Computed values

Compound; Symmetry; System; Theory; Remark; Result; observed
KMgP; P4/nmm; temperature: 300, carriers: electrons, doping: 19; AMSET in r²SCAN; -; "electron mobility at 300 K (AMSET) 117 cm²/(V s); AMSET-predicted Seebeck coefficient α at 300 K for 10¹⁹ cm⁻³ electron doping -138 μV K⁻¹; maximum n-type power factor at 300 K (AMSET) 5.1 μW/(cm K²)"; -
BaLa₂PdO₅; P4/mbm; -; r2SCAN; -; r2SCAN phonon thermal conductivity κph in the direction of best heat conduction at 300 K 2.58 W m-1 K-1; -
SrP₂O₆; P2₁/c; -; r²SCAN0; -; formation energy -2.80 eV atom⁻¹; SrP2O6 (phase not stated): formation enthalpy = -587.5 kcal/mol (derived from vapour pressure data, Knudsen effusion)
CaFe2O4-type SrY₂O₄; -; -; Slack's formula on r²SCAN's elastic constants; -; κ_lat at 300 K from Slack's equation 6.1 W m-1 K-1; thermal conductivity = 7.6 W/(m K) (polycrystal, 300 K, 98.8% dense, laser flash)
K2AgVSe4; Fddd; -; r2SCAN; -; total magnetic moment per atom 0.00 μB per atom; -
(100)-oriented Pr₃Mg₇In₄ surface; C2/m; -; r²SCAN+rVV10; -; specific surface energy 1.11 J/m^2; -
Bi4Mn3ScO12; C2; -; r2SCAN; -; "density ρ 8.09 g/cm³; ΔE vs. competing phases 41 meV per atom; E_coh per atom 4.73 eV atom⁻¹"; -
Pb₂TeO₅; C2/c; -; r2SCAN; -; largest eigenvalue of κ_lat (r2SCAN, phonon BTE, T = 300 K) 1.89 W m-1 K-1; -
YCu₃; Cmcm; -; r2SCAN; -; "density ρ 7.27 g/cm³; ΔE vs. competing phases 24 meV per atom; E_coh per atom 4.15 eV atom⁻¹; DOS(EF) 0.45 per eV per atom"; -
Ta2Fe3Ge; R-3m; (21-31) surface; r2SCAN; -; specific surface energy 2.67 J/m^2; -
Sr₃MnTi₂O₉; P3̄m1; -; Boltzmann equation in the hybrid HSE06; without scattering by spins; "κL,max/κL,min at 300 K (HSE06, BTE) 1.00; smallest principal value of the HSE06 BTE lattice thermal conductivity tensor at 300 K 7.37 W m-1 K-1; directionally averaged HSE06 κL at 300 K 7.38 W m-1 K-1"; -
Mn₈Rh; I4/mmm; -; r2SCAN; -; total magnetic moment per atom 0.00 μB per atom; -